Simulation summary

| crystal | space group | functional | remark | result |
|---|---|---|---|---|
| PtNi$_{3}$Ge$_{2}$ | P3m1, No. 156 | PET-OMat-S (machine-learned potential) | - | C$_{44}$ 32.36 GPa; Poisson's ratio (Voigt–Reuss–Hill average) 0.406; longitudinal sound speed in the polycrystalline material 4.304 km/s; polycrystalline transverse sound velocity 1.715 km/s; Debye temperature from elastic wave velocities 245.2 K |
| Pr$_{2}$SeH$_{4}$ | R$\bar{3}$m, No. 166 | MACE-MPA-0 (machine-learned potential) | without LO-TO splitting | highest Γ-point phonon frequency 1107 cm-1 |